DFT results

According to r2SCAN, for its lowest face, Mg4NiGe [P4/nbm, tetragonal] has a surface energy γ of 0.90 J/m² and a WF of 3.51 eV. At the r2SCAN, for its lowest face level, Cu4CdSn [F-43m, cubic] shows a surface energy γ of 1.15 J/m² and a WF of 4.47 eV. At the r2SCAN+rVV10, for its lowest face level, AgCuZnAlSe4 [I-4, tetragonal] shows a surface energy γ of 0.54 J/m² and a WF of 5.66 eV. According to r2SCAN, for its lowest face, LiPtAsO5 [P-1, triclinic] has a surface energy γ of 0.17 J/m² and a surface ionization energy of 6.55 eV. At the r2SCAN, for its lowest face level, Mg2Rh2B [Immm, orthorhombic] shows a surface energy γ of 1.20 J/m² and a WF of 3.23 eV. According to r2SCAN+U, for its lowest face, CrF2 [P21/c, monoclinic] has a surface energy γ of 0.22 J/m² and a surface ionization energy of 5.12 eV.